Calculated properties

When C7H8Te [P21] is calculated with r2SCAN+D3(BJ), the computed energy band gap is 2.87 eV.